Calculated properties

Rb3NiO3 in Amm2
functional: r2SCAN meta-GGA
largest site-resolved magnetic moment: 1.68 Bohr magnetons
magnetisation μ0M: 0.00 T
E(lowest non-FM order) − E(FM): -7.4 meV per magnetic atom

CeNi4Zn in #187
functional: r2SCAN meta-GGA
largest site-resolved magnetic moment: 0.43 Bohr magnetons
magnetisation μ0M: 0.02 T
magnitude of the spin polarisation P at the Fermi energy: 30 %
E(lowest non-FM order) − E(FM): 3.8 meV per magnetic atom

1T-Li2NiO2
functional: r2SCAN meta-GGA
largest site-resolved magnetic moment: 1.63 Bohr magnetons
magnetisation μ0M: 0.00 T
E(lowest non-FM order) − E(FM): -1 meV per magnetic atom

Th2Co15Cu2 in R-3m
functional: GGA-PBE
largest site-resolved magnetic moment: 1.57 Bohr magnetons
magnetisation μ0M: 0.95 T
magnitude of the spin polarisation P at the Fermi energy: 70 %
E(lowest non-FM order) − E(FM): 87 meV per magnetic atom